[r2SCAN] Mg4S2SeTe [P-4m2]: effective mass of electrons = 0.28 m_0
[HISS] delafossite AgAlO2 [R-3m]: effective mass of electrons = 0.60 m_0
[r2SCAN] NaLiSc2S4 [P3m1], 2/2 superlattice: effective mass of electrons = 0.84 m_0
[SG4] MgGeSbAs [I212121], 3/3 superlattice: effective mass of electrons = 0.05 m_0
[r2SCAN] Rb2MnBr2Cl2 [I4/mmm], 1/1 superlattice (remark: not the ground state; doubtful): effective mass of electrons = 1.30 m_0
[r2SCAN] Zn2SnGeAs4 [I-4], 1/1 superlattice (remark: doubtful: a label or description may not fit the structure that was computed): effective mass of electrons = 0.03 m_0
[PBEsol] MgGeAs2 [I-42d]: effective mass of electrons = 0.07 m_0
[MS0] ordered ZnS0.5Se0.5 [I-42d]: effective mass of electrons = 0.15 m_0